{"compound": "intermetallic ZrNiAl", "space_group": "Pnma", "method": "DFT-r2SCAN", "calculated band gap [eV]": 0.00}
{"compound": "SrAg2Se2 (strontium silver selenide)", "space_group": "P-3m1", "method": "DFT-HSE06", "calculated band gap [eV]": 1.50}